Simulation summary

Sr3HfMn2O9 in P4mm, -1.5% (001) biaxial strain / r²SCAN+rVV10 / magnetic moment per atom 0.01 μ_B/atom
RbFeCl3 in P6_3/mmc, +2% (0001) biaxial strain / DFT (r2SCAN) / magnetic moment per atom 0.80 μ_B/atom
CdMnTe2 in Cmmm, +2% (100) biaxial strain, out-of-plane dimension fixed / DFT (PBE) / magnetic moment per atom 0.00 μ_B/atom
Sr2CoWS6 in Fm-3m, under 2 GPa / DFT (LDA) / magnetic moment per atom 0.11 μ_B/atom
Sr2NiF6 in Cmce / DFT (r2SCAN) / magnetic moment per atom 0.22 μ_B/atom
VTaSe4 in P-6m2, -3% (0001) biaxial strain / DFT (PBE) / magnetic moment per atom 0.15 μ_B/atom
copper chromium thiophosphate in C2 / LDA+U / magnetic moment per atom 0.30 μ_B/atom
ScBi2FeO6 in C2/m / DFT (r2SCAN) / magnetic moment per atom 0.49 μ_B/atom